PET-OMat-S (machine-learned potential) run on Ru4NiAl2Ge3 (space group Cm) finished: compression modulus = 193 GPa
PBEsol run on Ba₂Bi₂O₇ (space group #74) finished: computed E_LUMO − E_HOMO = 0.036 eV
PBEsol run on Cl₄CsCu₂Tl(010) slab (space group #23), 11.9 Å thick film finished: ionization potential (IP) = 5.41 eV
SevenNet-l3i5 (machine-learned potential) run on AlCrGaInO₆ (space group #146) finished: Voigt–Reuss–Hill shear modulus = 89.76 GPa, Young's modulus E in the Hill approximation = 232.8 GPa, elastic stiffness c11 = 339.9 GPa, elastic stiffness c12 = 157.8 GPa, elastic stiffness c13 = 116.1 GPa, elastic stiffness c33 = 277.5 GPa
optB86b-vdW run on Ag₃Au₂Zn₆(100) slab (space group #12), 12.5 Å thick film (remark: doubtful: it includes the strain energy of another functional's geometry) finished: surface energy γ = 0.93 J/m2
PET-OMAD-S (machine-learned potential) run on Ba8Pt3Pd2 (space group C2/m) finished: mean atomic volume = 38.9 Å3/atom
HSE06 run on Pd₂Pt₅Y (space group #55), Li at the Pd position (Li_Pd), 1 out of 8 finished: DOS near EF (about ±0.4 eV) = 0.597 states/eV per atom
PBEsol run on BiCaPd, film with its surfaces parallel to the (110) planes, thickness ≈ 7 Å, Sr substituted for the outermost Ca finished: work function φ = 3.26 eV
r²SCAN run on Ca₂Nb₃O₈ (space group #12), neutral Nb-site vacancy (V_Nb) (site 2 of 2), simulation box of 26 atoms finished: avg. 1NN radial relaxation around the defect (+ outward, − inward) = 0.132 Å, greatest distance moved by any host atom = 0.268 Å
HISS run on AlCV₂, film with its surfaces parallel to the (112̄0) planes, ca. 7 Å thick, in the ordered crystal's own setting, outermost Al sites occupied by Sn finished: work function φ = 3.82 eV
LDA run on ordered ReS₁.₅Se₀.₅ (space group #2), atomically thin sheet, 2-layer finished: electron affinity = 4.75 eV
r2SCAN+D3(BJ)-ATM run on Li4Ca3Si2N6 (space group C2/m), neutral N interstitial, 30-atom cell, from the pure elements (remark: doubtful: it includes the strain energy of another functional's geometry) finished: defect formation enthalpy ΔHf = 2.29 eV
r2SCAN+D3(BJ)-ATM run on CuNb₂Se₆ (space group #12) finished: formation energy per atom = -0.70 eV per atom
r²SCAN run on LaPd₃S₄ (space group #223), neutral interstitial B (Bᵢ), simulation box of 32 atoms finished: greatest distance moved by any host atom = 0.897 Å
HSE06 run on N₄Nb₂VZr (space group #25), Sb at the Nb position (Sb_Nb) (site 1 of 2), Sb doping level: 25% finished: DOS near EF (about ±0.4 eV) = 0.249 states/eV per atom
PBEsol run on As₂BaIn₂ (space group #10), C at the As position (C_As) (site 2 of 4), 1 out of 16 finished: computed E_LUMO − E_HOMO = 0.000 eV
r²SCAN run on filled skutterudite As₁₂LaRu₄, Ir at the Ru position (Ir_Ru), 1 out of 8 finished: substitution energy = -0.91 eV
HSE06 run on Ge5Si3C2 (space group Imm2), (010) surface, 5.4 Å film finished: work function φ = 4.70 eV
HSE06 run on ordered Zr₃NiSi₂.₅Ge₀.₅ (space group #1), intermediate pair configuration (remark: doubtful: it includes the strain energy of another functional's geometry) finished: defect pairing energy (negative when pairing is favourable) = 0.089 eV
HSE06 run on YInV2O8 (space group I-4m2), Mo substituting for V (site 2 of 2), 1 in 8 finished: computed largest gap near EF = 4.045 eV, computed E_LUMO − E_HOMO = 0.000 eV
PBEsol run on HgN₂(010) slab (space group #12), 8.7 Å thick film finished: electron affinity = 3.19 eV
HSE06+D3(BJ) run on Br₂TaTe₂ (space group #12), Sb at the Te position (Sb_Te) (4-fold site), 1 out of 16 (remark: doubtful: the step to a band edge, which was taken from another method's bands, may not hold here) finished: computed E_LUMO − E_HOMO = 0.000 eV
r²SCAN run on CaLa2Bi9 (space group P4/mmm), neutral B interstitial, 24-atom cell finished: greatest distance moved by any host atom = 0.315 Å
r²SCAN run on NpSi(001) slab (space group #63), 6.8 Å thick film finished: mean nearest-neighbor separation = 2.354 Å, slab thickness d between the centres of the outermost atoms = 5.555 Å, min. internuclear distance = 2.290 Å
AM05 run on stannite-type Cu₂GeTe₄Zn finished: computed E_LUMO − E_HOMO = 0.000 eV
MACE-MPA-0 (machine-learned potential) run on S₄V₅ (space group #87), Ag at the vanadium position (Ag_V) (12-fold site), 1 out of 15 finished: substitution energy = 2.90 eV
vdW-DF3-opt2 run on In₂LaYZn₂ (space group #164) finished: computed bandgap energy = 0.00 eV
HSE12+SOC run on AuBaSn₃(100) slab (space group #107), 7.5 Å thick film finished: work function φ = 3.79 eV
r2SCAN0 run on CaFeO₆Te (space group #149), neutral interstitial O (Oᵢ), simulation box of 27 atoms finished: computed E_LUMO − E_HOMO = 2.486 eV, total magnetic moment per cell = 8 μB, largest single-site spin moment (m_max) = 1.920 μB
WC run on Sc5RhGa4 (space group P4/mmm), (101) surface, 12.9 Å film (remark: doubtful) finished: DOS near EF (about ±0.2 eV) = 0.573 states/eV per atom
HSE06 run on Fe₄Pd₃Pt₂ (space group #12) finished: net magnetic moment μ = 1.65 μB/atom
MS-PBEl run on ordered Hf₀.₂₅Zr₀.₇₅IrSn (space group #6) (remark: doubtful: it includes the strain energy of another functional's geometry) finished: formation energy per atom = -0.64 eV per atom